Computed values

DFT (LDA) run on Rh2VTa (P4/mmm) (remark: doubtful: it includes the strain energy of another functional's geometry) finished: energy relative to the composition-weighted average of VRh and TaRh in their P4/mmm forms = -4.128 meV per atom